DFT results

r2SCAN predicts that CuMn2O4 (C2/c) has a net moment of 0.00 μB/atom. r2SCAN gives EuCu2Al2 (I4/mmm) a net moment of 0.00 μB/atom. r2SCAN+U gives TbCu3Fe4O12 (Im-3) (remark: 4f moments left out) a net moment of 0.00 μB/atom. HSE06 gives PbF4 (I4/mmm) a net moment of 0.00 μB/atom. r2SCAN predicts that Fe2Se5 (Cmm2) has a net moment of 0.00 μB/atom. r2SCANh gives BPS3 (R-3) a net moment of 0.00 μB/atom. r2SCAN predicts that LuW4B4 (Immm) has a net moment of 0.00 μB/atom. r2SCAN0 predicts that Cs2SO4 (Pnma) has a net moment of 0.00 μB/atom. PBE predicts that Mg3Bi2 (R32) has a net moment of 0.00 μB/atom. r2SCAN predicts that Ca5Mo2As4S2 (C2/m) has a net moment of 0.00 μB/atom. r2SCAN+U predicts that LiMnBO3 (P-1) has a net moment of 0.00 μB/atom. HSE06+D3 predicts that Bi2O2Se (C2/m) has a net moment of 0.00 μB/atom.